Simulation summary

With r²SCAN, we obtain for tetragonal FeRu2 [I4/mmm] a density of states within about 0.4 eV of the Fermi energy of 0.932 states/eV per atom and a highest spin moment of any atom of 2.925 μ_B.